| formula | symmetry | system | functional | remark | result |
|---|---|---|---|---|---|
| WRh2O6 | #136 | aluminum interstitial defect (Al_i) | r²SCAN | - | binding energy of one added Al atom 2.08 eV; voltage for one added Al atom 0.69 V; volume that one added Al atom takes up 14.8 Å³; change of the cell's net moment with one Al atom added 2.64 μB |
| In3AlN4 | Cm | interstitial Al | r²SCAN | may include the filling of a band, with the framework broken | binding energy of one added Al atom -2.34 eV |
| Nb2Te3 | #12 | aluminum interstitial defect (Al_i) | r²SCAN+rVV10 | - | binding energy of one added Al atom -0.90 eV; voltage for one added Al atom -0.30 V; volume that one added Al atom takes up 29.2 Å³; change of the cell's net moment with one Al atom added 0.00 μB |
| beta-trisilicon tetranitride | - | aluminum interstitial defect (Al_i) | r²SCAN | with one Si atom pushed out of its site, with the framework broken | binding energy of one added Al atom -4.43 eV |
| Zr4N5 | #12 | aluminum interstitial defect (Al_i) | r²SCAN | with one Zr atom pushed out of its site, with the framework broken | binding energy of one added Al atom 0.49 eV |
| Hf6N5 | #12 | aluminum interstitial defect (Al_i) | r²SCAN | - | binding energy of one added Al atom -4.97 eV; voltage for one added Al atom -1.66 V; volume that one added Al atom takes up 16.6 Å³; change of the cell's net moment with one Al atom added 0.00 μB |
| NiBaO2 | #63 | aluminum interstitial defect (Al_i) | r²SCAN | with one Ni atom pushed out of its site | binding energy of one added Al atom 0.62 eV; voltage for one added Al atom 0.21 V; volume that one added Al atom takes up 37.9 Å³ |
| Zr6C3O2 | C2/m | interstitial Al | r²SCAN | - | binding energy of one added Al atom -3.56 eV; voltage for one added Al atom -1.19 V; volume that one added Al atom takes up 17.2 Å³; change of the cell's net moment with one Al atom added 0.00 μB |
| GdCa2O3 | #164 | aluminum interstitial defect (Al_i) | r²SCAN | for that concentration alone, with the framework broken | binding energy of one added Al atom -4.01 eV |